DFT results

LiInSiSe₄ [No. 82] by r2SCAN+rVV10 => calculated band gap 2.4 eV